Calculations on the (11-20) facet of Ti4C2PSe (space group #187) (thickness t = 4.8 Å) with DFT-r2SCAN yield a work function Φ of 4.23 eV.

Calculations on Sr-site Rb in SrHOI (space group #12) (site fraction 1/8) with DFT-r2SCAN yield a lattice parameter a of 12.48 Å, a lattice parameter b of 4.337 Å, a cell length c of 7.764 Å, an average distance from the dopant site to its 3 nearest neighbors of 2.809 Å and a relative change in volume per atom of 3.624 %.

Calculations on Ca-site Re in cubic pyrochlore calcium pyrotantalate (site fraction 1/8) with WC yield a net spin magnetic moment per cell of 5 Bohr magnetons and a largest local spin magnetic moment μ_spin of 3.823 Bohr magnetons.

With DFT-HSE06, we obtain for a neutral F vacancy (site 1 of 2) in Cs2NaVF6 (space group R-3m) (40-atom cell) a calculated energy gap between occupied and unoccupied states of 0.055 eV, a net spin magnetic moment per cell of 9 Bohr magnetons and a largest local spin magnetic moment μ_spin of 2.153 Bohr magnetons.

With DFT-r2SCAN, we obtain for the (110) facet of SnRa2 (space group #225) (thickness t = 9.0 Å) an average nearest-neighbour interatomic distance of 3.680 Å, a vertical distance between the film's topmost and bottommost nuclei of 6.054 Å and a shortest interatomic distance of 3.660 Å.

With DFT (LDA), we obtain for Cd substituting for Ag in AgHg2GaS4 (space group I-42m) (1 in 4) (remark: doubtful: it includes the strain energy of another functional's geometry) a substitutional energy of -0.19 eV.

With DFT (LDA), we obtain for Al-site Sn in Al4Fe8U (space group #12) (site fraction 1/8) (remark: doubtful) an electronic density of states near the Fermi level (within about 0.4 eV) of 1.234 states/eV per atom, a near-EF spin polarization of -21.40 %, a net spin magnetic moment per cell of 20.66 Bohr magnetons and a largest local spin magnetic moment μ_spin of 1.682 Bohr magnetons.

Calculations on neutral Nb on the Ta site (next to 12 Co and 4 Ta) in ordered Ta0.75Nb0.25Co2 (space group #115) (24-atom host supercell, chemical potentials taken from the elemental phases) with DFT-PBEsol yield a ΔEf of 0.20 eV.

With DFT-PBEsol, we obtain for the (10-10) facet of Au3Mg4As (space group #166) (thickness t = 6.7 Å) an average nearest-neighbour interatomic distance of 2.720 Å, a vertical distance between the film's topmost and bottommost nuclei of 5.667 Å and a shortest interatomic distance of 2.652 Å.

With PET-OMat-S (machine-learned potential), we obtain for Se substituting for Cl in Ba4As2ClI (space group P2/m) (1 in 4) a substitutional energy of 1.17 eV.

With DFT-PBEsol, we obtain for the (110) facet of Sc3Y2 (space group #139) (thickness t = 4.8 Å) a work function Φ of 2.87 eV.

With DFT-r2SCAN, we obtain for AlInAu3 (space group #11) a volume per atom of 19.0 A^3/atom.

With DFT-PBEsol, we obtain for the (010) facet of V2TiC2 (space group #71) (thickness t = 8.0 Å) an electronic density of states near the Fermi level (within about 0.2 eV) of 0.558 states/eV per atom.

With DFT-r2SCAN, we obtain for Sn2CdPbSe4 (space group #47) a bulk modulus of 56 GPa.

Calculations on the (110) facet of La2Sb (space group #62) (thickness t = 8.1 Å) with r²SCAN+D4+SOC yield a work function Φ of 2.87 eV.

Calculations on neutral Pt on the Zn site (site 2 of 3) in InZn4Pt3La2 (space group #115) (simulation box of 30 atoms) with DFT-HSE06 yield an electronic density of states near the Fermi level (within about 0.4 eV) of 0.433 states/eV per atom.

With HSE03, we obtain for Sn3Lu5O (space group #69) an electronic density of states near the Fermi level (within about 0.4 eV) of 0.499 states/eV per atom.

Calculations on Cd substituting for Ag in RaAgSF (space group P4/nmm) (1 in 8) with DFT-HSE06 yield a calculated largest eigenvalue gap in the neighborhood of the Fermi level of 2.008 eV and a calculated energy gap between occupied and unoccupied states of 0.000 eV.

With HSEsol, we obtain for the (110) facet of PtRh2V3 (space group #123) (thickness t = 3.8 Å) an electronic density of states near the Fermi level (within about 0.2 eV) of 0.873 states/eV per atom.

Calculations on a neutral N vacancy (site 3 of 7) in Sc4Al3N7 (space group Cm) (42-atom cell, from the pure elements) with vdW-DF3-opt1 (remark: doubtful: it includes the strain energy of another functional's geometry) yield a ΔEf of 3.93 eV.

With DFT-r2SCAN, we obtain for the (11-20) facet of ZnTi4GeC2 (space group #187) (thickness t = 7.6 Å) an average nearest-neighbour interatomic distance of 2.170 Å, a vertical distance between the film's topmost and bottommost nuclei of 6.027 Å and a shortest interatomic distance of 1.976 Å.

Calculations on a neutral Al-on-Sn antisite (site 3 of 4) in ZrMn6AlSn5 (space group P-6m2) (39-atom cell) with DFT (LDA) (remark: doubtful) yield a net spin magnetic moment per cell of 34.84 Bohr magnetons.

Calculations on the (110) facet of CsIO3 (cesium iodate) (space group #31) (thickness t = 15.0 Å) with r²SCAN+rVV10 (remark: doubtful: it includes the strain energy of another functional's geometry) yield a surface energy per unit area of 0.36 J/m^2.

With DFT-PBEsol, we obtain for the neutral Ge vacancy (next to 3 Ge and 1 Si) in Ge2Si (space group #164) (24-site supercell, μ_Ge at the Ge-rich limit) (remark: doubtful) a ΔEf of 2.30 eV.

Calculations on Pd6LaTe2 (space group #107) with r²SCAN+SOC yield an electronic density of states near the Fermi level (within about 0.2 eV) of 0.460 states/eV per atom.

Calculations on the (100) facet of OsThSi3 (space group #107) (thickness t = 6.3 Å) with MS-PBEl yield a calculated Eg of 0.00 eV.

Calculations on the neutral Pt vacancy in AuPtTi (space group #107) (simulation box of 27 atoms) with DFT-HSE06 (remark: doubtful: the average over energy may be far from the value at the Fermi level itself, and can even change the other way) yield an electronic density of states near the Fermi level (within about 0.4 eV) of 0.308 states/eV per atom.

With r²SCAN+rVV10, we obtain for the (100) surface of VBiO3 (space group Pnma) (5.6 Å film) a calculated Eg of 0.23 eV.

Calculations on As substituting for Se in MnFe3Se4 (space group P-42m) (1 in 16) with DFT-PBEsol yield a substitutional energy of 0.78 eV.

With DFT-PBEsol, we obtain for the neutral Ba vacancy (site 3 of 3) in LaBa3S4 (space group #13) (32-atom host supercell, chemical potentials taken from the elemental phases) a ΔEf of 2.97 eV.

With DFT-PBEsol, we obtain for neutral Ge on the Ag site (site 1 of 2) in GaAg2GeTe4 (space group #82) (simulation box of 32 atoms) an electronic density of states near the Fermi level (within about 0.4 eV) of 0.329 states/eV per atom.

With rVV10, we obtain for a two-dimensional structure of SnWS4 (space group #8) (4-layer) a cleavage energy Ecl of 0.42 J/m^2.